SnSi5 [#164], B_Si center (site 4 of 5), 1 of 30 replaced by DFT (PBEsol) -> density of states within about 0.4 eV of the Fermi energy 0.086 states/eV per atom
W4Se5Te3 [P3m1], Sb substituting for W (site 2 of 4), 1 in 12 by PBE+D3(BJ) -> substitutional energy 3.58 eV
Hf2ZrTi2N5 [I4/mmm], (110) surface, 4.4 Å film by DFT (PBEsol) -> workfunction 2.80 eV
GeSb2Se2Te2 [R3m], neutral Ge vacancy, 28-atom cell by r2SCANh (remark: doubtful) -> net spin magnetic moment per cell 0.250 Bohr magnetons, highest spin magnetic moment among all atomic sites 0.058 Bohr magnetons